Crystal; Symmetry; Case; Method; Remark; Result
Ga₅AlP₄As₂; P3m1; under uniaxial strain of -2% in the [112̄0] direction; WC; -; "strain energy 3.249 meV/atom; stress along the uniaxial loading direction (positive for tension) -2.399 GPa"
RbAgMg₂Sb₂; P4mm; -; HISS; doubtful: it includes the strain energy of another functional's geometry; energy of mixing ΔE_mix (reference states: RbMgSb and AgMgSb, both in space group P4/nmm) 29.93 meV/atom
TaW₇; P4/mmm; -; DFT (PBEsol); -; bulk resistivity at room temperature 5.1 micro-ohm cm
Ru₂PtAl₃; P2/m; -; DFT (r2SCAN); -; "length of lattice vector a 4.188 Å; unit cell dimension b 3.063 Å; c 6.638 Å; crystal density 9.823 g cm⁻³; ⟨d_NN⟩ 2.569 Å; average distance from Pt to its 14 nearest neighbors 2.778 Å"
CrIr₃; Pm3̄m; (110)-plane biaxial strain: +1.5%; DFT (r2SCAN); without LO-TO splitting; highest-frequency Γ mode without LO–TO splitting 203 cm-1
WInO4; C2/m; -; PET-OMat-S (machine-learned potential); doubtful: it relaxed to a cell whose proportions differ from the given one's by over 8%; "modulus of rigidity (Hill average) 75.98 GPa; Hill-averaged Young's modulus 200.1 GPa; maximum zone-centre phonon frequency ω_max of the modelled cell 770.6 cm-1; Voigt-Reuss-Hill Poisson ratio ν_VRH 0.317; polycrystalline P-wave velocity 5.980 km/s; aggregate shear-wave velocity V_S 3.099 km/s"
Cd₂SnSiP₄; I4̄2m; -; DFT (PBEsol); -; "single-crystal elastic constant C33 110.3 GPa; single-crystal elastic constant C44 43.15 GPa; Voigt-Reuss-Hill Poisson ratio ν_VRH 0.304; polycrystalline P-wave velocity 5.092 km/s; aggregate shear-wave velocity V_S 2.701 km/s; Θ_D (elastic) 316.6 K"
SiGe₇; P4̄m2; -; DFT (LDA); without LO-TO splitting; highest-frequency Γ mode without LO–TO splitting 396 cm-1